DFT results

Crystal  Space group  Method  Incompressibility [GPa]
Cu2(SeO3)2·H2O  P21/c  r²SCAN  46